Calculated properties

Compound & Space group & Case & Theory & Remark & Result \\
\hline
ordered AlSb0.5As0.5 & P-4m2, no. 115 & zirconium-for-aluminum substitution (Zr_Al), chemically ordered alloy & r²SCAN+rVV10 with HSE06 band edges + a polaron self-interaction correction & spin-orbit coupling matters here, and is left out; less sure for a partly filled d or f shell; this method missed its lab check & charge-state transition level (+/0) referenced to the VBM 0.98 eV; charge-state transition level (+/0) under the CBM 0.35 eV \\
single Sn adatom on a freestanding 1T-HfS2 monolayer & - & - & dielectric-dependent range-separated hybrid r²SCAN & such values missed their lab check & charge-state transition level (2+/+) referenced to the VBM 1.93 eV; charge-state transition level (2+/+) under the CBM 1.12 eV; position of the +2/+1 defect transition level relative to E_vac -5.56 eV; charge-state transition level (+/0) referenced to the VBM 2.30 eV; charge-state transition level (+/0) under the CBM 0.75 eV; position of the +1/0 defect transition level relative to E_vac -5.19 eV \\
P-on-Cl defect in suspended monolayer β-ZrNCl & - & - & r²SCAN+rVV10 + spin-orbit coupling & such values missed their lab check & charge-state transition level (2+/+) referenced to the VBM -0.06 eV; charge-state transition level (2+/+) under the CBM 2.25 eV; position of the +2/+1 defect transition level relative to E_vac -7.00 eV; charge-state transition level (+/0) referenced to the VBM 1.09 eV; charge-state transition level (+/0) under the CBM 1.10 eV; position of the +1/0 defect transition level relative to E_vac -5.86 eV \\
diamond cubic Si & Fd-3m & Sb on Si's site next to interstitial C, net spin 0 μB at charge +1 and 1 μB at charge 0 & HISS & this method missed its lab check & charge-state transition level (+/0) referenced to the VBM 0.88 eV; charge-state transition level (+/0) under the CBM 0.54 eV \\
monoclinic hafnium dioxide & - & hydrogen–indium defect pair (H_i–In_Hf), minimum-energy configuration at every charge state & HSEsol & not checked against measurements & charge-state transition level (+/0) referenced to the VBM 0.36 eV; pressure coefficient of the (+1/0) transition level relative to the valence band maximum 0 meV/GPa; pressure coefficient of the energy separation from the (+1/0) level up to the CBM 11 meV/GPa \\
β-Ga2O3 & C2/m & Ir on Ga's site, in its lowest form at each charge & HSE06 & not checked against measurements & charge-state transition level (2+/+) referenced to the VBM 1.07 eV; pressure coefficient of the (+2/+1) transition level relative to the valence band maximum -3 meV/GPa; pressure coefficient of the energy separation from the (+2/+1) level up to the CBM 50 meV/GPa \\
rutile germanium oxide & - & mercury-for-germanium substitution (Hg_Ge), net magnetization 1 μB (q = +1), 2 μB (q = 0) & HSE06 & - & charge-state transition level (+/0) referenced to the VBM 0.53 eV; charge-state transition level (+/0) under the CBM 3.24 eV \\
ordered Hf0.5Zr0.5O2 & Pc, no. 7 & yttrium–yttrium defect pair (Y_Zr–Y_Hf), ordered alloy, ground-state structure in each charge state & r2SCAN & the pair may not be bound; its two charges lie on unlike sites or axes; not checked against measurements & charge-state transition level (0/2-) referenced to the VBM 0.06 eV; pressure coefficient of the (0/-2) transition level relative to the valence band maximum -10 meV/GPa; pressure coefficient of the energy separation from the (0/-2) level up to the CBM 23 meV/GPa \\
aluminum nitride & - & vacancy–sulfur defect pair (V_Al–S_N), minimum-energy configuration at every charge state & DD-r²SCAN & not checked against measurements & charge-state transition level (-/2-) referenced to the VBM 3.09 eV; pressure coefficient of the (-1/-2) transition level relative to the valence band maximum 5 meV/GPa; pressure coefficient of the energy separation from the (-1/-2) level up to the CBM 39 meV/GPa \\
AlSb & F-43m & Re on Al's site & G₀W₀@r²SCAN + r²SCAN+rVV10 relaxation energies & spin-orbit coupling matters here, and is left out; less sure for a partly filled d or f shell; not converged with the cell's size; not checked against measurements & charge-state transition level (+/0) referenced to the VBM 0.44 eV; charge-state transition level (0/-) referenced to the VBM 1.58 eV \\
4H-silicon carbide & - & silicon–aluminum defect pair (Si_C–Al_Si), on the quasi-cubic site of C and the quasi-cubic site of Si, net spin 1 μB at charge 0 and 0 μB at charge -1 & r2SCAN & the pair isn't bound at some charges; this method missed its lab check & charge-state transition level (0/-) referenced to the VBM 1.11 eV; charge-state transition level (0/-) under the CBM 1.50 eV \\
gallium(III) phosphide & - & lithium-for-gallium substitution (Li_Ga) & DD-RSH-CAM & may be too deep & charge-state transition level (-/2-) referenced to the VBM 0.61 eV; charge-state transition level (-/2-) under the CBM 1.70 eV \\
Ga3AlP4 & P-43m & Re on Ga's site, an ordered alloy & DD-RSH-CAM & spin-orbit coupling matters here, and is left out; less sure for a partly filled d or f shell; a charge may not be stable & charge-state transition level (2+/+) referenced to the VBM 0.14 eV; charge-state transition level (2+/+) under the CBM 2.23 eV \\